{"formula": "(110) thortveitite-type indium germanate surface", "case": "5.3-Å-thick slab", "xc": "optB88-vdW", "electron affinity [eV]": 6.2}
{"formula": "(101) InKTe2 surface", "sg": "I4/mcm, tetragonal", "case": "11.3-Å-thick slab", "xc": "DFT-LDA", "electron affinity [eV]": 3.8}
{"formula": "WS2", "case": "Mo substituting for W in a sheet, 1 in 12", "xc": "HSE03", "electron affinity [eV]": 3.9}
{"formula": "Ge2SSe", "sg": "P21/m", "case": "sheet, 1 layer", "xc": "DFT-LDA", "electron affinity [eV]": 3.7}